Calculated properties

As2 Ge1 Sb2 Si1 Zn2 (space group #5)
functional: DFT-PBEsol
bulk modulus B<sub>0</sub>: 61 GPa

Cs2SiClBr5 (space group I4mm)
functional: DFT-PBEsol
bulk modulus B<sub>0</sub>: 11 GPa

Bi1 Cl3 F1 Rb1 (space group #8)
functional: DFT-HSE06
bulk modulus B<sub>0</sub>: 13 GPa

Co3 Mn4 Pt1 (space group #229)
functional: DFT-PBEsol
bulk modulus B<sub>0</sub>: 212 GPa

Rb2CdF4 (space group I4/mmm)
functional: SevenNet-0 (machine-learned potential)
bulk modulus B<sub>0</sub>: 34 GPa

Cu2 V1 (space group #191)
functional: DFT-PBEsol
bulk modulus B<sub>0</sub>: 189 GPa

Cd5 S1 Se4 (space group #119)
functional: PET-MAD-S 1.6 (machine-learned potential)
bulk modulus B<sub>0</sub>: 50 GPa

Al1 Ta1 Ti1 W1 (space group #47)
functional: DFT-PBEsol
bulk modulus B<sub>0</sub>: 187 GPa

Sn3P4 (space group P-43m)
functional: PET-OMat-S (machine-learned potential)
bulk modulus B<sub>0</sub>: 39 GPa

Mg4ZnO5 (space group R-3m)
functional: DFT-PBEsol
bulk modulus B<sub>0</sub>: 166 GPa

Ba2In (space group I4/mcm)
functional: DFT-HSE06
bulk modulus B<sub>0</sub>: 16 GPa

Ga1 Mg1 Rh1 Ti1 (space group #216)
functional: PET-OMat-S+D3(BJ) (machine-learned potential)
bulk modulus B<sub>0</sub>: 141 GPa